Calculated properties

r2SCAN run on NbZn2Al (P4/mmm, no. 123) finished: magnetization M = 0.00 μB/atom
r2SCAN run on Be2PoTe (Pna21, no. 33) finished: magnetization M = 0.00 μB/atom
r2SCAN run on RbHf2B6 (Pbcm), (100) surface finished: work function = 2.35 eV
r2SCAN+rVV10 run on CaAg2SiSe4 (I222) finished: modulus of rigidity (G) = 12 GPa, Young's modulus of elasticity = 34 GPa
r2SCAN+rVV10 run on SnTaS3 (P-1, no. 2) finished: largest atom-resolved magnetic moment = 0.27 μB, magnetic polarization J = 0.00 T, abs(P(EF)) = 0.00 %, lowest energy among non-FM spin configurations, referenced to FM = -10 meV per magnetic atom
r2SCAN run on Gd4VO4Se4 (C2/m, no. 12), (20-1) slab finished: valence band maximum below the vacuum level = 5.58 eV
r2SCAN+rVV10 run on Ir2Be (P-3m1, no. 164) finished: enthalpy of formation = -0.14 eV atom⁻¹
r2SCAN run on Co2Ga3 (P-3m1, no. 164) finished: modulus of rigidity (G) = 76 GPa, Young's modulus of elasticity = 193 GPa
r2SCAN run on Sc2Ir3Al9 (C2/c, no. 15) finished: theoretical bandgap = 0.00 eV
HSE06 run on Ca15PbO16 (Im-3m, no. 229) finished: enthalpy of formation = -2.85 eV atom⁻¹
r2SCAN+rVV10 run on CrVO2F6 (Cm, no. 8) (remark: the magnetic order is undecided) finished: magnetization M = 0.10 μB/atom
r2SCAN run on CuCo2IrTe6 (P-31m) finished: enthalpy of formation = -0.16 eV atom⁻¹